crystal, space group, system, theory, remark, result, expt.
Sr2GeO4, P2_1/c, (001) surface plane, DFT-r2SCAN, about 1.2 eV more on a face of like energy, electron affinity Eea calculated with a semilocal XC functional 0.18 eV; ionization potential (semilocal DFT) 4.68 eV, -
La2FeSn4, Amm2, -, DFT-r2SCAN, -, bulk modulus B0 59 GPa, -
Zr2Ni3Al5, Cmc2_1, -, DFT-r2SCAN, -, density 5.43 g/cm³; E_compound − E_competing phases 42 meV atom⁻¹; cohesive energy of the solid 4.97 eV/atom; density of states at the Fermi level 0.40 per eV per atom, -
MnBO3, C2/c, "ion: Li, by: interstitial, directions: 1", a learned potential (on structures that it relaxed and DFT didn't), -, lowest barrier to long-range interstitial Li migration from a machine-learned interatomic potential 0.86 eV, -
Sr4Te3, R-3m, (01-15) surface plane, r2SCAN+rVV10, -, surface energy σ 0.46 J m-2, -
KY(SeO4)2, I-4, -, DFT-r2SCAN, -, V/N 12.9 Å3/atom, -
MgIn2GeN4, I-42m, -, DFT-r2SCAN, -, magnetic moment per atom 0.00 Bohr magnetons per atom, -
Rb3GaSb2, Ibam, (010) surface plane, r2SCAN+rVV10, -, surface energy σ 0.20 J m-2, -
Zn2TiO4, P4322, Ti vacancy, "r2SCAN, against HSE06's band edges", -, donor CTL below the CB minimum 3.00 eV; acceptor level above the VBM 1.24 eV; deepest defect level measured from the nearest band edge 1.98 eV, -
thorium brannerite (ThTi2O6), -, -, TASK, -, calculated direct–fundamental bandgap difference (TASK) 0.26 eV, -
Ca2Zn(PO4)2, C2/m, -, DFT-r2SCAN, -, density 3.31 g/cm³; E_compound − E_competing phases 49 meV atom⁻¹; cohesive energy of the solid 5.47 eV/atom, -
pyrite-type IrO2, -, (111) surface plane, RPBE, -, energy of adsorption of OH (GGA-RPBE) 0.33 eV; energy of adsorption of OOH (GGA-RPBE) 3.42 eV; E_ads(OH) − E_ads(OOH) (RPBE) -3.098 eV, -
Cu2NiO4, C2/c, (11-1) surface, DFT-r2SCAN, may be polar, surface energy σ 1.07 J m-2, -
L21 Ni2VGa, -, -, DFT-r2SCAN, -, ΔEf -0.30 eV/atom, -
ordered CdSn0.5Ge0.5As2, I-4, H interstitial (H_i), "r2SCAN+rVV10, against HSE06's band edges", -, formation energy of interstitial H⁺ with the Fermi level at the valence band maximum 1.03 eV, -
alpha-Mg3Sb2, -, -, DFT-r2SCAN, -, optical dielectric constant calculated with r2SCAN 11.26, -
Mg2CdZn2S5, Cm, -, DFT-HSE06, -, calculated E_gap 3.60 eV, -
NiRuGa2, P4/mmm, "(111) surface plane, non-spin-polarized", DFT-r2SCAN, -, surface energy σ 1.45 J m-2, -
Ca3Tl2Ge3, Pnma, -, DFT-r2SCAN, -, magnetic moment per atom 0.00 Bohr magnetons per atom, -
Hf4AuC2N, R-3m, Cu interstitial (Cu_i), DFT-PBEsol, -, binding energy for single-Cu insertion -0.67 eV; change in cell volume induced by one extra copper atom 10.9 Å³; Cu-induced change in net cell magnetic moment (one atom added) 0.00 Bohr magnetons, -
Mg3TiNi2, Fd-3m, "(111) surface plane, non-spin-polarized", DFT-r2SCAN, -, vacuum work function 3.38 eV, -
CuIn3Se5, P1, -, DFT-HSE06, -, calculated direct band gap 1.18 eV; calculated Eg (with SOC) 1.11 eV, CuIn3Se5 (phase not stated): band gap 1.18 eV (ordered vacancy compound)
TiP2, Pnma, He interstitial (He_i), DFT-r2SCAN, -, He-induced change in net cell magnetic moment (one atom added) 0.00 Bohr magnetons, -
Mg2Au, Pnma, -, DFT-r2SCAN, -, magnetic moment per atom 0.00 Bohr magnetons per atom, -
K2Cd(N3)4, C2/m, -, r2SCAN+rVV10, -, density 2.61 g/cm³; E_compound − E_competing phases 200 meV atom⁻¹; cohesive energy of the solid 4.00 eV/atom, -
Bi4Ta2O11, P-1, -, an optimally tuned hybrid with spin-orbit coupling, -, calculated E_gap 3.95 eV, -
Nb2V2C3, C2/m, dilute solid solution of zirconium, DFT-r2SCAN, -, dilute heat of solution of Zr -0.88 eV; enthalpy of solution of Zr at saturation 0.18 eV; change in crystal volume on incorporating a single zirconium impurity 2.8 Å³, -
PdP2, C2/c, -, "the study of doping limits (r2SCAN, against HSE06's band edges)", -, depth of the n-type pinning level below the bottom of the conduction band -1.03 eV; p-type doping limit above the VBM -1.17 eV; minimum of the electron and hole doping limits -1.17 eV, -
Hf6CN2, P-31m, dilute Nb solute, DFT-r2SCAN, -, dilute heat of solution of Nb 0.36 eV; enthalpy of solution of Nb at saturation 0.36 eV; change in crystal volume on incorporating a single niobium impurity -3.6 Å³, -
SrMg6In2, P4/mmm, (103) surface plane, DFT-r2SCAN, -, surface energy σ 0.74 J m-2, -
Hf2TiO6, P21/c, -, r2SCAN+rVV10, -, V/N 10.9 Å3/atom, -
RbCeTe2, R-3m, (10-17) surface plane, DFT-r2SCAN, -, surface energy σ 0.33 J m-2, -